Simulation summary

[HSE] RuIr4 (#166), (10-11) slab, 9.3 Å thick layer: electron work function = 5.23 eV
[PET-MAD-S 1.6 (machine-learned potential)] PtAl4Ge (P4/mmm): shear modulus (VRH average) = 50.02 GPa, aggregate Young's modulus Y (VRH) = 128.1 GPa, elastic stiffness coefficient c11 = 173.8 GPa, elastic stiffness coefficient c12 = 63.11 GPa, elastic stiffness coefficient c13 = 67.13 GPa, elastic stiffness coefficient c33 = 138.6 GPa
[HSE] Mn2Ta2O7 (#12), vanadium on the Ta site, 1 of 6 replaced (remark: not the ground state): calculated largest spacing between adjacent energy levels near the Fermi level = 2.944 eV, calculated gap between the highest occupied and lowest unoccupied levels = 2.944 eV, net spin magnetic moment per cell = 30 μB, max. atomic spin moment m_s = 4.389 μB
[r²SCAN] HfNb2Sn (#11): cell volume per atom = 20.2 Å³/atom
[GGA-PBEsol] Ti4Al3 (P63/m), (0001) surface, 9.0 Å film: calculated energy band gap = 0.00 eV
[HSE] ZrTaC2 (#129), (100) slab, 9.6 Å thick layer: calculated energy band gap = 0.00 eV
[HISS] Sc5Bi (#65): calculated energy band gap = 0.00 eV
[TASK] NbVO5 (#62): calculated largest spacing between adjacent energy levels near the Fermi level = 2.786 eV, calculated gap between the highest occupied and lowest unoccupied levels = 2.786 eV
[HISS] CrPS3Te (#12), 2D sheet, thickness of 2 layers: electron affinity (EA) = 4.78 eV
[rev-vdW-DF2] SrTeO4 (strontium tellurate) (#13), (010) slab, 18.1 Å thick layer (remark: doubtful: it includes the strain energy of another functional's geometry): γ_surf = 0.56 J/m^2
[HISS] ZnAlAsS (#160), (11-20) slab, 5.9 Å thick layer: calculated energy band gap = 2.14 eV
[r²SCAN] padmaite (PdBiSe): cell volume per atom = 22.9 Å³/atom
[MACE-MPA-0 (machine-learned potential)] Tl2Te3 (C2/m), Se substituting for Te (4-fold site), 1 in 18: substitution energy = 0.25 eV
[r2SCAN+D3(BJ)] Cs3NaTe4 (Immm), (010) surface, 12.9 Å film (remark: doubtful: it includes the strain energy of another functional's geometry): γ_surf = 0.35 J/m^2
[GGA-PBEsol] GeSi15 (#25), neutral Si vacancy (VSi) (site 10 of 11), 32-atom supercell, Ge-rich conditions: formation enthalpy = 3.38 eV
[r²SCAN] Ti2W2C3 (R3m): length of lattice vector a = 3.048 Å, lattice parameter c = 29.62 Å
[PET-OMat-S (machine-learned potential)] Mo4Co3NiGe4 (Pm): heat of formation = -0.17 eV/atom
[PET-OMat-S (machine-learned potential)] ScInAl (#187), (11-20) slab, 11.6 Å thick layer: γ_surf = 0.81 J/m^2
[optB88-vdW] HfZrS2Se2 (#6) (remark: doubtful): effective mass of electrons = 0.60 m₀
[HSE12] 1T'-TaTe2 (C2/m) (remark: doubtful: a reported test of magnetic order or of stability may not show what is said of it): D(E) averaged from about 0.4 eV below to about 0.4 eV above E_F = 0.276 states/eV per atom
[HSE06+D3(BJ)] NbF4 (niobium tetrafluoride) (#139): D(E) averaged from about 0.2 eV below to about 0.2 eV above E_F = 0.263 states/eV per atom
[r²SCAN] V3W3Ge2 (#155), (10-10) slab, 7.9 Å thick layer: D(E) averaged from about 0.2 eV below to about 0.2 eV above E_F = 0.701 states/eV per atom
[HSE] CaInB2O6 (R-3), Zn substituting for In, 1 in 4: D(E) averaged from about 0.4 eV below to about 0.4 eV above E_F = 0.316 states/eV per atom
[PET-OMAD-S (machine-learned potential)] Ca2Ga3Al (#8): shear modulus (VRH average) = 32.34 GPa, aggregate Young's modulus Y (VRH) = 80.20 GPa, Poisson's ratio (Hill) = 0.240, longitudinal wave speed c_L in a polycrystal = 4.729 km/s, transverse wave speed c_T in a polycrystalline solid = 2.767 km/s, Θ_D (elastic) = 332.6 K